DFT results

Calculations on SnBe2SiAs4 (I-4, #82) with HSE06 with spin–orbit coupling yield a n_i(600 K) of 1.5e+14 cm^-3 and a n_i(900 K) of 1.8e+16 cm^-3.
Calculations on ZrSe2S (P21/m, #11) with HSE06 with spin–orbit coupling yield a n_i(600 K) of 1.1e+15 cm^-3 and a n_i(900 K) of 1.2e+17 cm^-3.
Calculations on Mo3Te2Se2S2 (P3m1, #156) with r2SCAN with spin–orbit coupling (remark: The undoped crystal's own electrons and holes change the coefficient by 10 μV/K or more up to 10²⁰ per cm³ at 300 K, up to 10²¹ at 600 K and up to 10²¹ at 900 K, and the second set's often at heavier doping and lower temperature too. Those values hang on the overlap, and on giving electrons and holes the same relaxation time. r2SCAN can close a real gap. HSE06 gives these bands no gap) yield a n_i(300 K) of 9.2e+19 cm^-3, a n_i(600 K) of 1.5e+20 cm^-3 and a n_i(900 K) of 2.2e+20 cm^-3.
Calculations on TiMgN2 (R-3m, #166) with r2SCAN with spin–orbit coupling (remark: The undoped crystal's own electrons and holes change the coefficient by 10 μV/K or more up to 10¹⁸ per cm³ at 600 K and up to 10¹⁹ at 900 K, and the second set's often at heavier doping and lower temperature too. Those values hang on the gap, and on giving electrons and holes the same relaxation time. r2SCAN usually makes a gap too narrow. HSE06 gives these bands a gap of 1.27 eV) yield a n_i(300 K) of 1.3e+14 cm^-3, a n_i(600 K) of 1.9e+17 cm^-3 and a n_i(900 K) of 3.1e+18 cm^-3.
Calculations on WRh2O6 (P42/mnm, #136) with HSE06 with spin–orbit coupling yield a n_i(900 K) of 1.8e+17 cm^-3.
Calculations on La4SrON4 (I4/m, #87) with HSE06 with spin–orbit coupling yield a n_i(900 K) of 6.6e+16 cm^-3.
With r2SCAN with spin–orbit coupling, we obtain for TiGeO4 (Cmmm) a n_i(900 K) of 2.8e+15 cm^-3.
With r2SCAN with spin–orbit coupling, we obtain for GaHgSbTe (R3m, #160) (remark: The undoped crystal's own electrons and holes change the coefficient by 10 μV/K or more up to 10¹⁸ per cm³ at 300 K, up to 10¹⁹ at 600 K and up to 10²⁰ at 900 K, and the second set's often at heavier doping and lower temperature too. Those values, of which some even have their sign reversed, hang on the gap, and on giving electrons and holes the same relaxation time. r2SCAN can close a real gap. HSE06 gives these bands a gap of 0.01 eV) a n_i(300 K) of 7.3e+17 cm^-3, a n_i(600 K) of 3.4e+18 cm^-3 and a n_i(900 K) of 9.7e+18 cm^-3.